With HSEsol, we obtain for trigonal In2GaTe2Se (P-3m1, no. 164) (+3% (11-20) biaxial strain, out-of-plane dimension fixed) a strain energy E_s of 16.92 meV atom⁻¹ and an average of the two in-plane principal stresses (tension taken as positive) of 3.256 GPa.

With PET-MAD-S 1.6 (machine-learned potential), we obtain for Nb2WSi6 (C222) a Hill-averaged shear modulus G_H of 150.5 GPa, a modulus of elasticity (Hill average) of 352.9 GPa, a ν (Hill average) of 0.172, a polycrystalline longitudinal sound velocity of 7.330 km s⁻¹, a transverse acoustic velocity v_T in polycrystalline form of 4.611 km s⁻¹ and a Debye temperature from elastic wave velocities of 626.6 K.

With MS0, we obtain for tetragonal Ca2LaGaN (P4/mmm, no. 123) a density of electronic states g(E) within roughly 0.2 eV on either side of the Fermi level of 0.929 states/eV per atom.

With r2SCAN+rVV10, we obtain for cubic Fe3IrN (Pm-3m, no. 221) a magnetic moment per atom of 1.9 μ_B/atom.

With rVV10, we obtain for rhombohedral Pb2SnI6 (R-3m, no. 166) a mean atomic volume of 42 A^3/atom.

Calculations on SnNI (P4/nmm) with SevenNet-0 (machine-learned potential) (remark: doubtful: it includes the strain energy of another functional's geometry) yield a ΔE_f of 0.2 eV/atom.

Calculations on monoclinic YSc2AlInN5 (Cm, no. 8) with DFT-LDA yield an electron band mass of 0.41 m0.

With DFT (PBEsol), we obtain for Heusler Rh2CuSn a ΔE_f of -0.4 eV/atom.

With DFT (PBEsol), we obtain for Cs2ZnSnCl6 (Fm-3m) a ΔE_f of -1.5 eV/atom.

With SevenNet-0+D3(BJ) (machine-learned potential), we obtain for monoclinic ordered Bi2Se0.5Te2.5 (C2/m, no. 12) a Hill-averaged shear modulus G_H of 12.31 GPa, a modulus of elasticity (Hill average) of 33.41 GPa, an ω_max(Γ) of the simulation cell of 147.8 cm^-1 and a ν (Hill average) of 0.357.

Calculations on tetragonal Au2InSn3 (P-4m2, no. 115) with r2SCAN meta-GGA yield a density of electronic states g(E) within roughly 0.2 eV on either side of the Fermi level of 0.337 states/eV per atom, an isotropically averaged Drude plasma energy of 6.002 eV, an ω_p (basal plane) of 5.837 eV, an unscreened plasma frequency along c of 6.318 eV, a directionally averaged resistivity–mean free path product of 13.98 10⁻¹⁶ Ω m² and a basal-plane resistivity scaling figure of merit (ρ_0λ) of 14.38 10⁻¹⁶ Ω m².

Calculations on cubic IrNiCuAl (F-43m, no. 216) with SOGGA11 yield a min. optical phonon freq. at Γ (imag. as negative) of 158.9 cm^-1.

With r2SCAN+SOC, we obtain for K2Na3H5 (C2/m) a directionally averaged hole effective mass (harmonic mean) of 2.214 m0.

With r2SCAN+rVV10, we obtain for γ-germanium(II) telluride (Pnma, no. 62) (remark: doubtful: a label or description may not fit the structure that was computed) a lattice parameter along the a axis of 12.04 Å, a b of 4.182 Å, a length of lattice vector c of 4.295 Å, a calculated density of 6.152 g cm⁻³, an average nearest-neighbor distance ⟨d_NN⟩ of 2.833 Å and a shortest Te nearest-neighbour distance of 2.833 Å. Measurements on GeTe (R3m) find a density of 6.2 g/cm³ (approximate).

Calculations on trigonal MgCd3Hg2S6 (P3m1, no. 156) with r2SCAN meta-GGA yield a directionally averaged hole effective mass (harmonic mean) of 0.330 m0.

Calculations on triclinic Ba3As2P4N8O6 (P-1, no. 2) (-1.2% strain applied along the [001] axis) with r2SCAN meta-GGA yield a static k value of 11.